Simulation summary

HSE12 run on MgMn2NbO6 [P1] (remark: doubtful) finished: electron effective mass m* = 3.13 m_0
PBEsol+D3(BJ) run on tetragonal CHN, pressure: 4 GPa finished: electron effective mass m* = 1.32 m_0
GLLB-SC run on R-Nb2O5 [C2/m], +2.4% uniaxial strain along [001], other dimensions held finished: electron effective mass m* = 0.89 m_0; vs measured: unstrained Nb2O5 (phase not stated): electron mass = 3 m_e (density-of-states)
LDA run on Cr1 H6 Rb3 [#225] finished: electron effective mass m* = 0.64 m_0